## (10-10) hexagonal BaPd2Ga surface [P6_3/mmc], film thickness 3.8 Å
HISS results
DOS within ~0.2 eV of E_F: 0.457 states/eV per atom

## Ag5Al3 [Cm], neutral H interstitial, 32-atom cell, Ag-rich
DFT-r2SCAN results
energy of formation: 0.95 eV

## Sr2Mg2GaSn [P21/m]
optB86b-vdW results
remark: doubtful: it includes the strain energy of another functional's geometry
formation enthalpy: -0.48 eV/atom

## Fe2P2O7, slab cut parallel to the (010) plane, thickness ≈ 12 Å, Cr substituted for the outermost Fe
DFT-HSE06 results
net magnetization: 0.73 Bohr magnetons per atom